- (110) surface of silicon with every outermost atom terminated by a single hydrogen atom, etch step (*Si)(*SiH)2SiBr + HF(g) → (*Si)(*SiH)SiBrF + *SiH2 (HF breaking the Si-Si chain bond), lateral cell size: 1.25 nm²: r2SCAN+rVV10 change Δp in the outward component of the cell's electric dipole moment from the starting surface to the activated complex -0.12 e Å, net charge on the reacting F atom at the transition state from Hirshfeld population analysis -0.20 e, net charge on the reacting H atom at the transition state from Hirshfeld population analysis 0.02 e, dipole change Δμ per cell along the outward surface normal (adsorbed-product state minus starting surface) -0.09 e Å
- α-quartz SiO2(0001) with 9.7 geminal silanols per nm², etch step (*O)SiF3 + HCl(g) + NH3(g) → *OH + NH3(g) + SiClF3(g) (HCl breaking the last Si-O back bond, with NH3 as the proton's relay; once the site has reacted with 1 HF), 1.44 nm² cell: r2SCAN+rVV10 outward surface dipole change per cell from before to after the step, with any gas-phase product removed 0.05 e Å
- (111) surface of germanium with every outermost atom terminated by a single fluorine atom, etch step (*Ge)3GeF + HF(g) → (*Ge)2GeF2 + *GeH (HF breaking the Ge-Ge back bond), lateral cell size: 1.25 nm²: r2SCAN+rVV10 change Δp in the outward component of the cell's electric dipole moment from the starting surface to the activated complex 0.03 e Å, net charge on the reacting F atom at the transition state from Hirshfeld population analysis -0.09 e, net charge on the reacting H atom at the transition state from Hirshfeld population analysis 0.05 e, dipole change Δμ per cell along the outward surface normal (adsorbed-product state minus starting surface) -0.05 e Å